formula; theory; remark; Γ_hop per path on the terrace at 25 °C [s⁻¹]; Γ_hop per path on the terrace at 100 °C [s⁻¹]; Γ_hop per path on the terrace at 250 °C [s⁻¹]; Γ_hop per path on the terrace at 400 °C [s⁻¹]
lone copper adatom at an A step on Cu(111) whose edge has indium in every second site; transition-state theory on r2SCAN+rVV10; "this method missed its lab check on barriers; the adatom is metastable, as it's lower once it enters or rearranges the surface; the added element's arrangement is assumed; only a scale, as the barrier is under 3 kT"; 1.8e+11; 3e+11; 5.1e+11; 6.9e+11